First-principles data

When triclinic VCuBi₂O₇ (space group P-1) is calculated with DFT (r2SCAN), the bulk modulus is 76 GPa.
We ran r²SCAN+rVV10 on triclinic GaCsCl₃ (space group P-1) and found that its mean Cs Bader volume is 37.6 Å^3, its mean Ga Bader volume is 15.5 Å^3 and its mean Cl Bader volume is 33.9 Å^3.